Computed values

We ran OFR2 on tetragonal Si5C (I-4m2) ((001) biaxial strain, ε = +2.25%) and found that its V/N is 16.9 Å3/atom. When tetragonal InAl2N3 (I-4m2) (under 5 GPa) is calculated with DFT-r2SCAN, the V/N is 11.7 Å3/atom. We ran PET-OMat-S (machine-learned potential) on monoclinic Co3Ag2Sn (C2/m) and found that its V/N is 15.2 Å3/atom. We ran DFT-HSE06 on orthorhombic Ta2NbWRu2 (Cmmm) (under 10 GPa) and found that its V/N is 15.4 Å3/atom. When rhombohedral calcium nitride fluoride (R-3m) is calculated with DFT-r2SCAN, the V/N is 15.4 Å3/atom. We ran MS0 on monoclinic RbSiH2 (C2) ((100) biaxial strain, ε = +1%) and found that its V/N is 25.0 Å3/atom. We ran DFT-r2SCAN on rhombohedral ordered Mg0.4Cd0.6S (R3m) ((0001) biaxial strain, ε = -0.75%) and found that its V/N is 24.1 Å3/atom. When rhombohedral Ti2W5 (R-3m) is calculated with OFR2, the V/N is 15.7 Å3/atom.